According to DFT-HSE06, a platinum dopant on a vanadium site (Pt_{V}) in A15 PdV3 in Pm-3n, No. 223 (1 out of 24) has a D(E) averaged from about 0.4 eV below to about 0.4 eV above EF of 0.791 states/eV per atom. According to DFT-HSE06, an antimony dopant on a lead site (SbPb) (site 2 of 2) in trigonal Pb2NaRbAs2 in P3m1, No. 156 (1 out of 8) has a calculated occupied-unoccupied gap of 0.000 eV. At the DFT-PBEsol level, Hf2Ti7MnNb2N12 in Cm (close pair) shows a D(E) averaged from about 0.4 eV below to about 0.4 eV above EF of 0.446 states/eV per atom, a spin polarization ratio near the Fermi energy of 7.81 %, a net spin magnetic moment per cell of 7.376 μB and a largest local spin magnetic moment μ_spin of 3.250 μB. At the DFT (LDA) level, a neutral hafnium self-interstitial (Hf_{i}) in tetragonal InFe2Hf3 in P4/mmm, No. 123 (periodic cell with 24 atoms) shows a D(E) averaged from about 0.4 eV below to about 0.4 eV above EF of 0.751 states/eV per atom. At the DFT-HSE06 level, monoclinic Ga4CaO7 in C2/c, No. 15 shows a calculated max. energy gap near EF of 4.455 eV and a calculated occupied-unoccupied gap of 4.455 eV. At the EAM (force field) level, orthorhombic Ag3Au2(001) surface in Immm, No. 71 (21.5 Å thick film) shows a surface energy σ of 1.0 J m-2. At the PET-MAD-S 1.6 (machine-learned potential) level, neutral nitrogen at an interstitial site (N_{i}) in rhombohedral Pd2Te3 in R-3, No. 148 (palladium-rich, 40 atoms/cell) shows an E_form of 2.8 eV. At the DFT-r2SCAN level, rhombohedral Hf2CSn(11-20) surface in R3m, No. 160 (4.9 Å thick film) shows a D(E) averaged from about 0.2 eV below to about 0.2 eV above EF of 0.689 states/eV per atom. At the BEEF-vdW level, a bismuth dopant on a sulfur site (BiS) (site 7 of 7) in trigonal SnW3S7Se in P3m1, No. 156 (1 out of 21) shows a D(E) averaged from about 0.4 eV below to about 0.4 eV above EF of 0.205 states/eV per atom. According to PET-OMat-S (machine-learned potential), Ru4RhNi3 in Imm2 has a volume per atom of 13 Å³/atom. At the DFT (LDA) level, triclinic MoOBrCl3 in P1, No. 1 (remark: doubtful: it includes the strain energy of another functional's geometry) shows a formation energy of -1.4 eV per atom. At the PET-OMat-S+D3(BJ) (machine-learned potential) level, triclinic SrSi7P10 in P1, No. 1 shows a GH of 38.67 GPa, an isotropic Young's modulus in the Voigt–Reuss–Hill (VRH) scheme of 94.66 GPa and a Poisson's ratio (Voigt–Reuss–Hill average) of 0.224. At the DFT-HSE06 level, a neutral vacancy on the sulfur sublattice (VS) in orthorhombic Cd2OS in Cmc21, No. 36 (32-atom supercell, elemental reference states) (remark: doubtful: it includes the strain energy of another functional's geometry) shows an E_form of 2.1 eV. At the DFT-HSE06 level, a magnesium dopant on an indium site (MgIn) in rhombohedral Ga2InLa4 in R-3m, No. 166 (1 out of 4) shows a D(E) averaged from about 0.4 eV below to about 0.4 eV above EF of 0.756 states/eV per atom. At the DFT-r2SCAN level, a cadmium dopant on a gallium site (CdGa) (site 1 of 3) in orthorhombic Ga3In3As2Sb4 in Pmm2, No. 25 (1 out of 6) shows a calculated occupied-unoccupied gap of 0.000 eV. According to r2SCAN+SOC, a neutral Ga interstitial in Ti3GaC in Pm-3m (40-atom cell, from the pure elements) has an E_form of 4.0 eV. Experimentally, bulk CoGeTe (orthorhombic, Pbca) has a band gap of 0.6 eV (approximate). At the DFT-r2SCAN level, the (001) surface of CoGeTe in Pbca (11.0 Å film) shows a calculated E_gap of 0.3 eV. According to DFT (LDA), a neutral Nb vacancy in NbW3S6Se2 in P3m1 (48-atom cell) has a D(E) averaged from about 0.4 eV below to about 0.4 eV above EF of 0.152 states/eV per atom. At the DFT-HSE06 level, orthorhombic MoTa2Ti(010) surface in Immm, No. 71 (4.6 Å thick film) shows a work function φ of 4.6 eV. At the HLE16 level, the (0001) surface of RbMo3Se3 in P63/m (4.5 Å film) shows a calculated minimum direct energy gap of 0.153 eV. At the DFT-PBEsol level, a zinc dopant on a manganese site (Zn_{Mn}) in trigonal GaMnVC in P-3m1, No. 164 (1 out of 8) shows a D(E) averaged from about 0.4 eV below to about 0.4 eV above EF of 0.554 states/eV per atom, a spin polarization ratio near the Fermi energy of -5.27 %, a net spin magnetic moment per cell of 13.25 μB and a largest local spin magnetic moment μ_spin of 1.948 μB. According to DFT-PBEsol, a neutral nitrogen self-interstitial (N_{i}) in triclinic AlIn4N2As3 in P1, No. 1 (periodic cell with 30 atoms) has a D(E) averaged from about 0.4 eV below to about 0.4 eV above EF of 0.233 states/eV per atom. At the DFT-r2SCAN level, a neutral Ni interstitial in LaPtNiAl in R3m (32-atom cell, from the pure elements) shows an E_form of 0.7 eV. At the BEEF-vdW level, tetragonal Mo4Sc3(100) surface in I4/mmm, No. 139 (7.9 Å thick film) shows a work function φ of 3.7 eV. At the DFT-PBEsol level, Se substituting for O (site 3 of 4) in hexagonal YGaO3 in P63cm (1 in 18) shows a ΔE_sub of 4.4 eV. According to DFT-r2SCAN, a magnesium dopant on a lithium site (MgLi) in tetragonal Ni2LiP2 in I4/mmm, No. 139 (1 out of 5) has a ΔE_sub of 0.2 eV. At the DFT-r2SCAN level, a neutral cobalt-on-germanium antisite (CoGe) in cubic Co4Ba3Ge4 in I-43m, No. 217 (periodic cell with 33 atoms) (remark: doubtful) shows a spin polarization ratio near the Fermi energy of -7.53 %, a net spin magnetic moment per cell of 4.451 μB and a largest local spin magnetic moment μ_spin of 1.984 μB. According to mBEEF, trigonal Na2KCsTe2(10-10) surface in P-3m1, No. 164 (13.9 Å thick film) has an ionisation energy of 4.4 eV. According to HSE12s, hexagonal Zn2Sr(10-10) surface in P63/mmc, No. 194 (10.0 Å thick film) has a work function φ of 2.5 eV. According to r2SCAN+rVV10, tetragonal PtRu(110) surface in P4/mmm, No. 123 (7.6 Å thick film) (remark: doubtful: it includes the strain energy of another functional's geometry) has a surface energy σ of 3.0 J m-2. According to HISS, the (0001) surface of MgNiO3 in R-3 (9.0 Å film) has an E_vac − E_CBM of 5.9 eV. According to DFT-PBEsol, trigonal Al2Zn3Cu4 in P-3m1, No. 164 has a volume per atom of 13 Å³/atom.